Simulation summary

1. Pca2_1 HfO2 (110) slab in vacuum (8 cation layers), polar axis along c, 1 H2O adsorbed on each surface per 36 Å² cell: r²SCAN+rVV10 (remark: not checked against measurements) mean cation Bader charge in cation layer 1 (counted from the surface, mean of both faces) 2.63 e, mean cation Bader charge in cation layer 2 (counted from the surface, mean of both faces) 2.66 e, mean cation Bader charge in cation layer 3 (counted from the surface, mean of both faces) 2.66 e, mean cation Bader charge in cation layer 4 (counted from the surface, mean of both faces) 2.66 e
2. free-standing (110) slab of tetragonal (P42/nmc) ZrO2 with 6 cation layers, ε_∥ = +3% (biaxial), both faces clean, symmetry constraints on, (hkl) in the 3.6 × 3.6 × 5.2 Å setting: r²SCAN+rVV10 (remark: not checked against measurements; keeps its phase only while its symmetry is held) mean cation Bader charge in cation layer 1 (counted from the surface, mean of both faces) 2.61 e, mean cation Bader charge in cation layer 2 (counted from the surface, mean of both faces) 2.67 e, mean cation Bader charge in cation layer 3 (counted from the surface, mean of both faces) 2.67 e